{"compound": "ScHf2Fe", "space_group": "Cmcm, no. 63", "method": "r2SCAN", "field gradient Vzz (Sc) [×10²¹ V/m²]": 2.92, "field gradient's asymmetry (Sc)": 0.81, "quadrupole coupling size (Sc) [MHz]": 15.5, "highest NQR line (Sc) [MHz]": 3.09, "field gradient Vzz (Hf) [×10²¹ V/m²]": -3.42, "field gradient's asymmetry (Hf)": 0.42}
{"compound": "Sr2NiAgP2", "space_group": "P-6m2, no. 187", "method": "r2SCAN", "mean Bader charge (Sr) [e]": 1.42, "mean Bader charge (Ni) [e]": -0.24, "mean Bader charge (Ag) [e]": -0.24, "mean Bader charge (P) [e]": -1.18}
{"compound": "MnNiAl2", "space_group": "P4/mmm", "method": "r2SCAN", "volume [Å³ per atom]": 12.7}
{"compound": "Sc2PtAu", "space_group": "P4/mmm", "method": "r2SCAN", "reflectance (450 nm) [%]": 17, "reflectance (550 nm) [%]": 38, "reflectance (633 nm) [%]": 57, "reflectance (650 nm) [%]": 60}
{"compound": "Ag2MgSbSe4", "space_group": "I-4, no. 82", "method": "r2SCAN+rVV10", "field gradient Vzz (Mg) [×10²¹ V/m²]": 0.06, "field gradient's asymmetry (Mg)": 0.00, "quadrupole coupling size (Mg) [MHz]": 0.265, "highest NQR line (Mg) [MHz]": 0.080, "field gradient Vzz (Sb) [×10²¹ V/m²]": -1.12, "field gradient's asymmetry (Sb)": 0.00}
{"compound": "Sc3Ir2Si4", "space_group": "C2/m, no. 12", "method": "r2SCAN", "states at Fermi level with spin-orbit coupling [per eV per atom]": 0.46, "cohesive energy with spin-orbit coupling [eV/atom]": 5.80}
{"compound": "Bi2Cu9Ti12O36", "space_group": "P-3, no. 147", "method": "r2SCAN+U", "calculated band gap with spin-orbit coupling [eV]": 1.92}
{"compound": "CoNb2O6", "space_group": "C2/m, no. 12", "method": "r2SCAN+U", "mean Bader charge (Co) [e]": 1.48, "mean Bader charge (Nb) [e]": 2.88, "mean Bader charge (O) [e]": -1.21}